At the r²SCAN level, an O atom (bonded to 1 In and 2 Ga; 3.43 Å from the defect) at an O vacancy holding two H (charge +2; as one H on metal and a hydroxyl; the missing O was bonded to 2 Ga and 1 Zn; nearest metals Ga at 1.8 Å, Zn at 2.0 Å, Ga at 2.7 Å, Zn at 3.1 Å and Zn at 3.6 Å) in low-density amorphous InGaZnO4 (5.24 g/cm³) (remark: not checked against measurements; a learned potential made the glass; without the cell's charged background, about 0.2 eV higher per unit of positive charge; with the core hole its sign may differ) shows an initial-state O 1s core-level binding energy shift relative to the O average in the defect-free film of 0.60 eV and an initial-state O 1s core-level binding energy shift relative to the same atom in the defect-free structure of 0.12 eV.